Formula, System, Theory, Remark, Result
TiN(100) surface without adsorbates, "reaction SiH4 → SiH3* + H* (dissociative adsorption), 1.16 nm² cell", transition-state theory on r²SCAN+rVV10, this method missed its lab check on barriers; its electronic state is in doubt, "log k (base 10, s⁻¹) referenced to the adsorbed state, T = 300 °C 8.4; log k (base 10, s⁻¹) referenced to the adsorbed state, T = 400 °C 9.1"
"hydroxylated In2O3 (bixbyite) (111), 3.4 bridging OH/nm^2", "reaction O-H* + O-GaMe2* → (O)2GaMe* + CH4 (later ligand exchange; following O-H* + GaMe3 → O-GaMe2* + CH4; the grafted Ga is bonded to one O and one OH of the surface), 1.78 nm² cell", transition-state theory on ωB97M-V//r²SCAN+rVV10, r2SCAN+rVV10 missed its lab check on barriers; a lower path may exist; may be largely strain, "log₁₀ of the first-order rate constant for barrier crossing at 100 °C, in s⁻¹ -9.4; log₁₀ of the first-order rate constant for barrier crossing at 200 °C, in s⁻¹ -4.7; log₁₀ of the first-order rate constant for barrier crossing at 300 °C, in s⁻¹ -1.7; log₁₀ of the first-order rate constant for barrier crossing at 400 °C, in s⁻¹ 0.5"
clean AlN (10-10), "reaction Be (adatom) + Al (top layer) → Be (top layer) + Al (adatom) (an adatom's exchange into the top layer), 1.23 nm² cell", transition-state theory on rev-vdW-DF2//r²SCAN+rVV10, not checked against measurements, "log₁₀ of the first-order rate constant for barrier crossing at 1100 °C, in s⁻¹ 9.3; log₁₀ of the first-order rate constant for barrier crossing at 1350 °C, in s⁻¹ 9.9; log₁₀ of the first-order rate constant for barrier crossing at 1600 °C, in s⁻¹ 10.4"
β-Si3N4(0001) with 6.0 NH2 and 6.0 NH per nm², "etch step (*N)2(*NH)Si(NH2) + HF(g) + HF(g) → (*N)2(*NH)SiF + HF(g) + NH3(g) (HF replacing NH2, with a second HF as the proton's relay), 1.50 nm² cell", transition-state theory on rev-vdW-DF2//r²SCAN+rVV10, r2SCAN+rVV10 missed its lab check on barriers; a higher saddle may lie on the way; the saddle covers only a later part of the step, "lg(k/s⁻¹) at 25 °C, reactant state an intermediate -7.4; lg(k/s⁻¹) at 250 °C, reactant state an intermediate 1.3; lg(k/s⁻¹) at 600 °C, reactant state an intermediate 5.9"